Relaxed structures from a DFT study of the reaction AlH3(N(CH3)3)* → AlH2(N(CH3)3)* + H* on Rh(111) precovered with 11.9 Al per nm²

They can include metastable forms and reference structures, such as a clean host or a free molecule. Learned potentials proposed many of the starting structures, and made any amorphous part.

A slab (Al12Rh64), relaxed in rev-vdW-DF2 with the first 32 atoms held:
76
Lattice="10.7803 0 0 -5.3901 9.336 0 0 0 27.5" pbc="T T F"
Rh 0 1.556 6
Rh 2.695 1.556 6
Rh 5.39 1.556 6
Rh 8.085 1.556 6
Rh -1.347 3.89 6
Rh 1.347 3.89 6
Rh 4.043 3.89 6
Rh 6.738 3.89 6
Rh -2.695 6.224 6
Rh 0 6.224 6
Rh 2.695 6.224 6
Rh 5.39 6.224 6
Rh -4.043 8.558 6
Rh -1.348 8.558 6
Rh 1.348 8.558 6
Rh 4.043 8.558 6
Rh 1.347 0.778 8.2
Rh 4.043 0.778 8.2
Rh 6.738 0.778 8.2
Rh 9.433 0.778 8.2
Rh 0 3.112 8.2
Rh 2.695 3.112 8.2
Rh 5.39 3.112 8.2
Rh 8.085 3.112 8.2
Rh -1.347 5.446 8.2
Rh 1.347 5.446 8.2
Rh 4.043 5.446 8.2
Rh 6.738 5.446 8.2
Rh -2.695 7.78 8.2
Rh 0 7.78 8.2
Rh 2.695 7.78 8.2
Rh 5.39 7.78 8.2
Rh -0.003 0.004 10.373
Rh 2.688 -0.001 10.371
Rh 5.385 0.011 10.352
Rh 8.082 0.008 10.369
Rh 1.343 2.332 10.371
Rh 4.048 2.332 10.356
Rh 6.728 2.326 10.358
Rh 9.428 2.332 10.355
Rh -2.697 4.671 10.36
Rh -0.004 4.674 10.362
Rh 2.691 4.672 10.367
Rh 5.382 4.674 10.36
Rh -1.357 7.006 10.369
Rh 1.345 7.008 10.361
Rh 4.036 7.007 10.367
Rh 6.731 7.006 10.373
Rh -0.032 1.572 12.593
Rh 2.723 1.568 12.598
Rh 5.381 1.557 12.568
Rh 8.066 1.603 12.603
Rh -1.356 3.866 12.581
Rh 1.339 3.883 12.642
Rh 4.043 3.856 12.592
Rh 6.721 3.855 12.573
Rh -2.709 6.208 12.626
Rh -0.01 6.233 12.63
Rh 2.685 6.228 12.617
Rh 5.375 6.216 12.622
Rh -4.051 8.568 12.643
Rh -1.329 8.574 12.593
Rh 1.31 8.595 12.585
Rh 4.011 8.583 12.628
Al 2.9 0.108 14.58
Al 10.679 0.086 14.612
Al 7.841 0.247 14.57
Al 1.36 2.265 14.59
Al 8.059 4.348 14.585
Al 5.402 4.418 14.586
Al -0.072 4.604 14.623
Al 2.749 4.615 14.613
Al -1.374 7.043 14.613
Al 4.038 7.03 14.633
Al 6.725 6.982 14.623
Al 1.323 7.116 14.602
